Relaxed structures from a DFT study of these cases:
- a 2-atom Sn cluster on Mo(110), with half a layer of O in threefold hollows (2×1)
- a single Sn adatom on Mo(110), with half a layer of O in threefold hollows (2×1)
- a 3-atom Sn cluster on Mo(110), with half a layer of O in threefold hollows (2×1)
- a 4-atom Sn cluster on Mo(110), with half a layer of O in threefold hollows (2×1)
- a 5-atom Sn cluster on Mo(110), with half a layer of O in threefold hollows (2×1)
- a 6-atom Sn cluster on Mo(110), with half a layer of O in threefold hollows (2×1)

They can include metastable forms and reference structures, such as a clean host or a free molecule. Learned potentials proposed many of the starting structures, and made any amorphous part.

A slab (Mo64O8Sn6), relaxed in PBEsol with the first 32 atoms held:
78
Lattice="10.8912 0 0 -3.6304 10.2683 0 0 0 26.3" pbc="T T F"
Mo 0.908 1.284 2
Mo 3.63 1.284 2
Mo 6.353 1.284 2
Mo 9.076 1.284 2
Mo 0 3.851 2
Mo 2.723 3.851 2
Mo 5.446 3.851 2
Mo 8.168 3.851 2
Mo -0.908 6.418 2
Mo 1.815 6.418 2
Mo 4.538 6.418 2
Mo 7.261 6.418 2
Mo -1.815 8.985 2
Mo 0.908 8.985 2
Mo 3.63 8.985 2
Mo 6.353 8.985 2
Mo 0 0 4.223
Mo 2.723 0 4.223
Mo 5.446 0 4.223
Mo 8.168 0 4.223
Mo -0.908 2.567 4.223
Mo 1.815 2.567 4.223
Mo 4.538 2.567 4.223
Mo 7.261 2.567 4.223
Mo -1.815 5.134 4.223
Mo 0.908 5.134 4.223
Mo 3.63 5.134 4.223
Mo 6.353 5.134 4.223
Mo -2.723 7.701 4.223
Mo 0 7.701 4.223
Mo 2.723 7.701 4.223
Mo 5.446 7.701 4.223
Mo 0.887 1.288 6.441
Mo 3.617 1.295 6.396
Mo 9.06 1.305 6.437
Mo 2.708 3.868 6.403
Mo 5.444 3.862 6.424
Mo 8.167 3.864 6.431
Mo 1.812 6.445 6.398
Mo 4.546 6.435 6.422
Mo 7.252 6.439 6.416
Mo -1.821 8.992 6.424
Mo 0.892 9.002 6.399
Mo 6.334 9.001 6.411
Mo 6.334 1.292 6.468
Mo 0.006 3.869 6.452
Mo -0.906 6.437 6.457
Mo 3.611 9.004 6.454
Mo 5.295 0.095 8.634
Mo 10.782 0.078 8.623
Mo 1.799 2.479 8.602
Mo 4.406 2.672 8.623
Mo 6.299 5.045 8.594
Mo 0.933 5.108 8.622
Mo 3.556 5.264 8.593
Mo 0.004 7.651 8.63
Mo 5.439 7.669 8.641
Mo 2.626 7.803 8.571
Mo 8.073 7.796 8.61
Mo -0.938 10.178 8.601
Mo 7.278 2.562 8.671
Mo 9.891 2.694 8.69
Mo 8.98 5.228 8.689
Mo 4.51 10.215 8.662
O 1.36 0.842 9.831
O -0.368 6.056 9.812
O -1.357 8.553 9.81
O 4.035 8.562 9.787
O 6.726 0.836 9.897
O 5.871 3.426 9.913
O 0.661 3.503 9.93
O 5.052 6.044 9.877
Sn 9.517 0.976 11.025
Sn 2.616 4.057 11.022
Sn 7.154 6.491 10.979
Sn 3.56 1.169 11.074
Sn 8.891 3.81 11.213
Sn 6.431 2.17 11.649

A slab (Mo64O8Sn6), relaxed in RPBE with the first 32 atoms held:
78
Lattice="10.8912 0 0 -3.6304 10.2683 0 0 0 26.3" pbc="T T F"
Mo 0.908 1.284 2
Mo 3.63 1.284 2
Mo 6.353 1.284 2
Mo 9.076 1.284 2
Mo 0 3.851 2
Mo 2.723 3.851 2
Mo 5.446 3.851 2
Mo 8.168 3.851 2
Mo -0.908 6.418 2
Mo 1.815 6.418 2
Mo 4.538 6.418 2
Mo 7.261 6.418 2
Mo -1.815 8.985 2
Mo 0.908 8.985 2
Mo 3.63 8.985 2
Mo 6.353 8.985 2
Mo 0 0 4.223
Mo 2.723 0 4.223
Mo 5.446 0 4.223
Mo 8.168 0 4.223
Mo -0.908 2.567 4.223
Mo 1.815 2.567 4.223
Mo 4.538 2.567 4.223
Mo 7.261 2.567 4.223
Mo -1.815 5.134 4.223
Mo 0.908 5.134 4.223
Mo 3.63 5.134 4.223
Mo 6.353 5.134 4.223
Mo -2.723 7.701 4.223
Mo 0 7.701 4.223
Mo 2.723 7.701 4.223
Mo 5.446 7.701 4.223
Mo 0.905 1.3 6.514
Mo 3.621 1.304 6.477
Mo 6.351 1.296 6.521
Mo 9.07 1.305 6.465
Mo 0.009 3.863 6.483
Mo 2.717 3.87 6.472
Mo 5.451 3.87 6.503
Mo 8.163 3.872 6.464
Mo -0.921 6.432 6.535
Mo 1.797 6.446 6.481
Mo 4.514 6.42 6.518
Mo 7.251 6.438 6.458
Mo -1.837 8.992 6.521
Mo 0.897 8.998 6.491
Mo 3.63 9 6.502
Mo 6.341 8.999 6.476
Mo 7.246 2.536 8.727
Mo 9.883 2.635 8.739
Mo 4.43 2.659 8.74
Mo 0.869 5.049 8.735
Mo 6.36 5.077 8.748
Mo 8.956 5.229 8.692
Mo 5.412 7.605 8.692
Mo -0.951 10.183 8.725
Mo 4.51 10.203 8.707
Mo 5.293 0.088 8.825
Mo 10.771 0.12 8.798
Mo 1.815 2.529 8.755
Mo 3.512 5.225 8.759
Mo -0.01 7.658 8.798
Mo 2.582 7.825 8.78
Mo 8.026 7.787 8.785
O 6.924 0.933 10.037
O 0.471 3.454 9.967
O 5.915 3.475 9.959
O -0.543 5.985 9.967
O 4.992 5.976 9.953
O -1.372 8.55 9.985
O 4.214 8.586 10.028
O 1.504 0.909 10.082
Sn 3.569 1.364 11.24
Sn 8.924 1.574 11.228
Sn 1.986 6.168 11.225
Sn 6.331 8.87 11.191
Sn 1.826 9.12 11.523
Sn 4.305 9.824 13.291

A slab (Mo64O8Sn6), relaxed in PBEsol with the first 32 atoms held:
78
Lattice="10.8912 0 0 -3.6304 10.2683 0 0 0 26.3" pbc="T T F"
Mo 0.908 1.284 2
Mo 3.63 1.284 2
Mo 6.353 1.284 2
Mo 9.076 1.284 2
Mo 0 3.851 2
Mo 2.723 3.851 2
Mo 5.446 3.851 2
Mo 8.168 3.851 2
Mo -0.908 6.418 2
Mo 1.815 6.418 2
Mo 4.538 6.418 2
Mo 7.261 6.418 2
Mo -1.815 8.985 2
Mo 0.908 8.985 2
Mo 3.63 8.985 2
Mo 6.353 8.985 2
Mo 0 0 4.223
Mo 2.723 0 4.223
Mo 5.446 0 4.223
Mo 8.168 0 4.223
Mo -0.908 2.567 4.223
Mo 1.815 2.567 4.223
Mo 4.538 2.567 4.223
Mo 7.261 2.567 4.223
Mo -1.815 5.134 4.223
Mo 0.908 5.134 4.223
Mo 3.63 5.134 4.223
Mo 6.353 5.134 4.223
Mo -2.723 7.701 4.223
Mo 0 7.701 4.223
Mo 2.723 7.701 4.223
Mo 5.446 7.701 4.223
Mo 3.62 1.305 6.413
Mo 6.351 1.3 6.448
Mo 9.07 1.304 6.407
Mo 0.006 3.867 6.418
Mo 2.716 3.869 6.415
Mo 5.45 3.873 6.441
Mo 8.163 3.87 6.405
Mo 1.795 6.441 6.416
Mo 4.512 6.42 6.447
Mo 7.254 6.437 6.403
Mo -1.836 8.991 6.45
Mo 0.894 8.994 6.424
Mo 3.629 9 6.428
Mo 6.342 9 6.415
Mo 0.906 1.302 6.452
Mo -0.923 6.432 6.468
Mo 1.815 2.538 8.632
Mo 7.25 2.542 8.613
Mo 9.891 2.643 8.622
Mo 4.443 2.669 8.629
Mo 0.866 5.05 8.618
Mo 6.367 5.082 8.628
Mo 3.531 5.23 8.638
Mo 8.972 5.236 8.582
Mo 5.412 7.6 8.577
Mo 2.619 7.83 8.62
Mo -0.951 10.181 8.594
Mo 4.497 10.192 8.576
Mo 5.315 0.125 8.674
Mo 10.797 0.131 8.68
Mo 0.018 7.665 8.697
Mo 8.05 7.808 8.664
O 0.474 3.454 9.812
O 5.916 3.476 9.802
O -0.545 5.99 9.808
O 5.007 5.974 9.8
O -1.356 8.557 9.829
O 4.168 8.574 9.847
O 1.493 0.913 9.904
O 6.892 0.926 9.858
Sn 6.421 8.836 10.942
Sn 3.581 1.309 11.01
Sn 8.961 1.456 10.986
Sn 2.045 6.199 10.976
Sn 1.717 9.062 11.227
Sn 4.229 9.663 12.851
